First-principles data

Compound, Symmetry, Case, Method, Result
beta-Si3N4, P63/m, Li on Si's site, DD-RSH-CAM, "dNN(Li–N) at q = +3 2.08 Å; Li off-site displacement, q = +3 2.58 Å; dNN(Li–N) at q = 0 1.85 Å; Li off-site displacement, q = 0 0.05 Å; dNN(Li–N) at q = -1 1.86 Å; Li off-site displacement, q = -1 0.08 Å"
h-BN, P63/mmc, Li at an interstitial site, DD-RSH-CAM, dNN(Li–N) at q = +1 2.20 Å; dNN(Li–B) at q = 0 2.08 Å